Computed values

According to PBEsol+SOC, orthorhombic Co$_{5}$Cu [Cmmm, #65] (+2.25% equibiaxial strain in (100)) has a magnetic moment of 1.38 μB/atom. At the DFT (r2SCAN) level, cubic SnNiRe [P-43m, #215] shows an atomic volume of 16.8 Å3/atom. At the AM05 level, hexagonal Al$_{2}$CdB$_{6}$ [P6/mmm, #191] shows a density of states within about 0.2 eV of the Fermi energy of 0.106 states/eV per atom. At the WC level, CoAl8 [I4/mmm] shows a density of states within about 0.2 eV of the Fermi energy of 0.542 states/eV per atom.